Computed values

* Ba4Cl5F3 (No. 6): r2SCAN+rVV10 (remark: doubtful: the cell and its end members may not have kept one structure) energy of mixing from BaF2 and BaCl2 in the Pnma structure 27.85 meV/atom